Calculations on the gas-phase ion-pair formation e⁻ + MoPhF5 → MoPhF4⁺ (rearranged) + F⁻ + e⁻ with B2GP-PLYP-D3(BJ)//ωB97X-D3(BJ) (remark: not checked against measurements; a ground state's spin is unsure) yield a thermochemical reaction threshold ΔE(0 K) of 8.49 eV.

Calculations on the reaction H* + H* → H2(g) (recombinative desorption) at the two atoms of one dimer (Si-H and Si-H) on otherwise bare Si(001)-(2×1) with one P atom immediately beneath the site (surface supercell of 2.36 nm²) with HSE06-D3(BJ)//r2SCAN+rVV10 (remark: not checked against measurements; its electronic state is in doubt) yield an energy change of reaction, final state = separated products of 2.15 eV, a reaction energy, final state = products on the surface before desorption of 2.04 eV and an energy required to desorb the gaseous product of 0.12 eV.

With LAK on r2SCAN geometries, we obtain for an In atom (bonded to 5 O at 2.09 to 2.42 Å) in amorphous InGaZnO4 with a low mass density of 5.53 g cm⁻³ (pristine structure from quench run 2) (remark: such values missed their lab check, which had only other elements; a learned potential made the glass) a ¹¹⁵In quadrupolar coupling constant C_Q of -203 MHz.

Calculations on the reaction Ta(NtBu)(NMe2)3 → TaC10H27N4* (in which the surface's N-Si bond parts; Ta(NtBu)(NMe2)3 = (tert-butylimido)tris(dimethylamido)tantalum) on a-Si3N4 with 4.3 NH2/nm² and 4.3 NH/nm² (supercell area of 1.16 nm²) with optB88-vdW//r2SCAN+rVV10 (remark: not checked against measurements; its edge-sharing tetrahedra may be unusually reactive; one patch of a glass that a learned potential made; other bonds change too; the slab has a lower form) yield a reaction energy from the separated reactants to the adsorbed products of -1.77 eV.